DFT results

- ordered InSe0.75S0.25, Sb at the Se position (Sb_Se) (site 3 of 3) in a sheet, site fraction 1/12: DFT-LDA (remark: doubtful: it includes the strain energy of another functional's geometry) substitutional energy 2.18 eV
- Mg3V2O8 in Cmce, Pt substituting for Mg (site 1 of 2), 1 in 6: DFT (PBEsol) substitutional energy 6.88 eV
- rhombohedral BaBiO3 in R-3, Pd at the Bi position (Pd_Bi) (site 2 of 2), site fraction 1/8: SevenNet-0 (machine-learned potential) substitutional energy 2.39 eV
- TiMo3Si2C6 in P3m1, Nb substituting for Ti, 1 in 4: HSE06 hybrid DFT substitutional energy 0.89 eV
- cinnabar-type HgO, Se at the Hg position (Se_Hg), site fraction 1/12: r²SCAN+rVV10 substitutional energy 1.14 eV
- trigonal TiPt2S2Se4 in P-3m1, I at the Se position (I_Se) (site 1 of 2), site fraction 1/16: optB88-vdW (remark: doubtful: it includes the strain energy of another functional's geometry) substitutional energy 0.50 eV
- triclinic Cd7S6Se in P1, Hg at the Cd position (Hg_Cd) (site 4 of 7), site fraction 1/14: N12 substitutional energy 0.95 eV
- hexagonal Sc5Si3 in P63/mcm, Rh at the Sc position (Rh_Sc) (8-fold site), site fraction 1/20: OFR2 (remark: doubtful: it includes the strain energy of another functional's geometry) substitutional energy 0.25 eV
- Heusler NbCo2Al in Fm-3m, Mo at the Nb position (Mo_Nb), site fraction 1/8: DFT (PBEsol) substitutional energy 0.91 eV
- Co2HfSi2 in I4/mmm, Sb substituting for Co, 1 in 10: r²SCAN+rVV10 substitutional energy 4.53 eV
- hexagonal Mg2Cu3P in P63/mmc, Ag at the Mg position (Ag_Mg), site fraction 1/12: HSE06 hybrid DFT (remark: doubtful: it includes the strain energy of another functional's geometry) substitutional energy 0.31 eV
- Sc2NbSi2 in P4/mbm, W substituting for Nb, 1 in 6: MS-B86bl (remark: doubtful: it includes the strain energy of another functional's geometry) substitutional energy 0.56 eV
- monoclinic ordered Ga0.25Al0.75Sb in Pm, Si at the Ga position (Si_Ga), site fraction 1/4: PET-OMat-S (machine-learned potential) substitutional energy 1.05 eV
- 6R-TaS2 in R3m, Te substituting for S (site 1 of 4), 1 in 16: PET-OMat-S (machine-learned potential) (remark: doubtful: it includes the strain energy of another functional's geometry) substitutional energy 1.16 eV
- tetragonal ordered Cs0.5Li0.5Cl in P4/nmm, Br at the Cl position (Br_Cl) (6-fold site), site fraction 1/16: optB88-vdW (remark: doubtful: it includes the strain energy of another functional's geometry) substitutional energy 0.37 eV
- Sn3PtS6Te2 in Cm, Ga substituting for Sn (next to 4 S and 2 Te), 1 in 12: WC (remark: doubtful: it includes the strain energy of another functional's geometry) substitutional energy -0.06 eV